DFT results

Q: What does r²SCAN+rVV10 give for HfN (100) (Fm-3m) deposited on Na4OI2 (001) (I4/mmm)?
A: The d_min (film–substrate) is 3.25 Å and the interface dipole potential is 0.44 eV.

Task: estimate the r²SCAN+rVV10 result for a vertical BiTeCl/WTe2 heterostructure of monolayers (remark: unreliable, as it has next to no gap).
Answer: interlayer adhesion energy 12.19 meV/Å^2, interfacial distance 3.545 Å and interface dipole energy 0.085 eV

Task: estimate the r²SCAN+rVV10 with HSE06 band edges result for Fd-3m MgAl2O4(110) on Pm-3m CsPbCl3(110).
Answer: VBO (MgAl2O4 relative to CsPbCl3) -2.58 eV

Q: What does r²SCAN+rVV10 with HSE06 band edges give for a NbAs (101) (I4_1md)/TiNb3O6 (10-11) (R-3) stack (remark: this method failed a lab check: a barrier's change between two metals on one substrate)?
A: The φBn is 0.60 eV and the φBp is 0.75 eV.

Task: estimate the r²SCAN+rVV10 result for Pnnm PtGe2(101) on P4/mmm TiAl(110).
Answer: interfacial work of separation 3.02 J/m2, d_min (film–substrate) 2.42 Å and ΔΦ (PtGe2 relative to TiAl) 0.33 eV

Task: estimate the r²SCAN+rVV10 result for YSi2 (103) (I4_1/amd) deposited on BP (110) (F-43m) (remark: this method failed a lab check: work of separation).
Answer: interfacial work of separation 1.60 J/m2

Task: estimate the r²SCAN+rVV10 result for Cr(110) on Mo-ended SrMoO3(001) (cubic perovskite structure).
Answer: interfacial work of separation 2.66 J/m2, work of adhesion (capped at twice the metal surface energy) 2.66 J/m2, wetting angle θ 99 ° and film–substrate separation 1.48 Å

Q: What does HSE06 + spin-orbit coupling give for an InxGa1−xAs (x = 0.875)/AlSb heterostructure, pseudomorphic on AlP0.0625Sb0.9375(001)?
A: The CBO (AlSb relative to In0.875Ga0.125As) is 1.405 eV, the VBO (In0.875Ga0.125As relative to AlSb) is -0.129 eV, the calculated band gap Eg of In0.875Ga0.125As is 0.199 eV and the calculated band gap Eg of AlSb is 1.475 eV.

Task: estimate the r²SCAN with HSE06 band edges result for a ScNiGa2 contact to AlGaN2 (10-10) (remark: this method failed its lab check).
Answer: φBn 2.68 eV and φBp 1.51 eV

Q: What does r²SCAN with HSE06 band edges give for a Mg2Y contact to GaN (10-10) (remark: this method failed its lab check)?
A: The φBn is 1.17 eV and the φBp is 1.98 eV.

Task: estimate the r²SCAN+rVV10 with HSE06 band edges result for the RuSb2 (101) (Pnnm)/Mg2NF (001) (I4_1/amd) heterojunction.
Answer: VBO (RuSb2 relative to Mg2NF) 1.65 eV and CBO (RuSb2 relative to Mg2NF) -1.51 eV

Q: What does r²SCAN with HSE06 band edges give for a TiAl contact to Ge (110) (remark: this method failed its lab check)?
A: The φBn is 0.46 eV and the φBp is 0.19 eV.

Task: estimate the a dielectric-dependent hybrid + spin-orbit coupling result for a β-Al0.75In0.5Ga0.75O3/β-Al0.5In0.25Ga1.25O3 heterostructure, pseudomorphic on β-Ga2O3(001) (remark: this method failed a lab check: barrier for holes).
Answer: VBO (β-Al0.75In0.5Ga0.75O3 relative to β-Al0.5In0.25Ga1.25O3) 0.052 eV

Task: estimate the r²SCAN+rVV10 result for Hf2Ge (101) (I4/mcm) deposited on BaMg2Bi2 (0001) (P-3m1).
Answer: d_min (film–substrate) 2.65 Å and interface dipole potential 0.21 eV

Q: What does a dielectric-dependent hybrid + spin-orbit coupling give for a SrZrO3/BaxPb1−xSnO3 (x = 0.5) heterostructure, pseudomorphic on SrZrO3(001)?
A: The VBO (SrZrO3 relative to Ba0.5Pb0.5SnO3) is -0.366 eV, the calculated band gap Eg of SrZrO3 is 5.925 eV and the calculated band gap Eg of Ba0.5Pb0.5SnO3 is 3.018 eV.

Task: estimate the HSE06 with r²SCAN's spin-orbit shift result for WSe2 on WSi2N4.
Answer: calculated band gap Eg of WSi2N4 2.730 eV and calculated band gap Eg of WSe2 1.720 eV

Q: What does r²SCAN+rVV10 with HSE06 band edges give for the ZnSe (110) (F-43m)/WS2 (0001) (P6_3/mmc) heterojunction?
A: The VBO (ZnSe relative to WS2) is -0.70 eV and the CBO (ZnSe relative to WS2) is 0.14 eV.

Task: estimate the r²SCAN+rVV10 with HSE06 band edges result for ZrSeS on WSTe (remark: unreliable, as it has next to no gap; this method failed a lab check: barrier for holes).
Answer: VBO (WSTe relative to ZrSeS) 1.113 eV

Q: What does r²SCAN+rVV10 give for MoSi2 (110) (I4/mmm) deposited on Co2FeAl (111) (Fm-3m)?
A: The interfacial work of separation is 4.34 J/m2, the d_min (film–substrate) is 2.19 Å and the ΔΦ (MoSi2 relative to Co2FeAl) is 0.15 eV.

Task: estimate the HSE06 with r²SCAN's spin-orbit shift result for MoSSe on WTeSe.
Answer: calculated band gap Eg of WTeSe 1.493 eV and calculated band gap Eg of MoSSe 1.938 eV

Q: What does r²SCAN with HSE06 band edges give for a Mo3Si contact to InP (001) (remark: this method failed a lab check: a barrier's change between two contacts on one III–V crystal; this method failed a lab check: a barrier's change between two nitrides or other such compounds on Si or Ge)?
A: The φBn is 0.28 eV and the φBp is 1.06 eV.

Task: estimate the r²SCAN+rVV10 result for the Si (110) (Fd-3m)/CuAlSe2 (110) (I-42d) heterojunction (remark: not checked against measurements).
Answer: VBO (Si relative to CuAlSe2) 0.27 eV and CBO (Si relative to CuAlSe2) -0.51 eV

Task: estimate the r²SCAN with HSE06's opening result for the TeO_x-layered amorphous SiO2/largely crystalline HfO2 stack (remark: a learned potential made the glass).
Answer: calculated bandgap (slab calculation) 3.828 eV

Q: What does a dielectric-dependent hybrid + spin-orbit coupling give for a β-(AlxGa1−x)2O3 (x = 0.75)/β-Al1.5In0.25Ga0.25O3 heterostructure, pseudomorphic on β-Al1.5Ga0.5O3(010) (remark: this method failed a lab check: barrier for holes)?
A: The VBO (β-Al1.5Ga0.5O3 relative to β-Al1.5In0.25Ga0.25O3) is 0.062 eV.